In5Y3 [Cmcm, #63] was studied in r2SCAN+rVV10, where its ρ_calc equals 6.87 g/cm^3, its formation energy with respect to competing phases equals -28 meV/atom, its crystal binding energy relative to isolated atoms equals 3.92 eV per atom and its N(E_F) equals 0.48 per eV per atom. Ga2HgSe2 [R-3m, #166] was studied in optB86b-vdW, where its ρ_calc equals 6.09 g/cm^3 and its formation energy with respect to competing phases equals 31 meV/atom. SnCuPt6 [Fm-3m, #225] was studied in r2SCAN, where its total magnetic moment per atom equals 0.00 μ_B/atom. A neutral missing N atom (v_N) in ZrSc4N4 [R-3m, #166] (nitrogen chemical potential at its upper limit) was studied in r2SCAN, where its defect formation energy equals 4.25 eV. The (101) face of Mo4ThNa4O16 [I41/a, #88] was studied in r2SCAN, where its ionization energy equals 7.19 eV. pseudowollastonite-type SrSiO3 was studied in HSE06, where its calculated smallest valence-to-conduction band separation at the same k-point equals 6.53 eV and its calculated E_g (with SOC) equals 6.47 eV. Within r2SCAN+rVV10, SnGeS4 [I-4] is found to have a hydrogenic acceptor binding energy of 162.6 meV, an acceptor Bohr radius of 5.2 Å, an ionisation energy of a hydrogen-like donor of 78.3 meV, an effective donor Bohr radius a_D of 10.8 Å and an effective static dielectric constant seen by a point charge of 8.7. Within r2SCAN, Hf2SiC [P63/mmc] is found to have a B_0 of 172 GPa. AlPd2Mg [P4/mmm, #123] was studied in r2SCAN, where its enthalpy of formation equals -0.84 eV per atom. Within r2SCAN, the (112) face of Al4Ta2Zr [I4/mmm, #139] is found to have an E_surf of 2.19 J/m^2. LaLiSb [P4/nmm, #129] was studied in r2SCAN+rVV10, where its G-modulus equals 29 GPa and its modulus of elasticity equals 72 GPa. LiSb2Te4 [R-3m] was studied in r2SCAN+D4, from the Fermi surface, where its average plasma frequency equals 2.99 eV.